According to r2SCAN+rVV10, cuprostibite (dicopper antimonide) (-1.5% biaxial strain in the (001) plane) has a near-Fermi-level density of states (DOS, window half-width ≈ 0.4 eV) of 0.284 states/eV per atom.
At the r2SCAN level, tetragonal SrPd2As2 (strontium palladium arsenide) [I4/mmm] shows a near-Fermi-level density of states (DOS, window half-width ≈ 0.4 eV) of 0.403 states/eV per atom.
At the PBE level, orthorhombic intermetallic Li3Mg3Ag2 [Amm2] shows a near-Fermi-level density of states (DOS, window half-width ≈ 0.4 eV) of 0.344 states/eV per atom.
According to PBE, a neutral Nb vacancy in MoNbN2 [P-6m2] (36-atom cell) (remark: doubtful) has a near-Fermi-level density of states (DOS, window half-width ≈ 0.4 eV) of 0.460 states/eV per atom.
At the LDA level, monoclinic W3MoS2Te6 [Pm] shows a near-Fermi-level density of states (DOS, window half-width ≈ 0.4 eV) of 0.323 states/eV per atom.
According to r2SCAN, a vanadium-on-Ti substitution in monoclinic TiAl (titanium aluminide) [C2/m] (1 out of 18) has a near-Fermi-level density of states (DOS, window half-width ≈ 0.4 eV) of 0.625 states/eV per atom.
At the PBEsol level, a neutral native Ge interstitial in trigonal Si3GeSn2 [P3m1] (simulation box of 24 atoms) shows a near-Fermi-level density of states (DOS, window half-width ≈ 0.4 eV) of 0.209 states/eV per atom.
At the PBE level, trigonal TaSi4C5 [P3m1] shows a near-Fermi-level density of states (DOS, window half-width ≈ 0.4 eV) of 0.206 states/eV per atom.